DFT results

Task: estimate the r²SCAN+rVV10 result for HfO2 (polar orthorhombic Pca2₁) doped with Lu on 6.25% of the cation sublattice and charge-balanced by vacancies on 1.56% of O sites (film orientation (001), +2% biaxial strain, Hf30Lu2O63 simulation cell, one quasi-random structure).
Answer: effective coordination number of Lu 6.3, mean bond length of Lu 2.232 Å, effective coordination number of Hf 6.6, mean bond length of Hf 2.141 Å, effective coordination number of O 3.3 and mean bond length of O 2.145 Å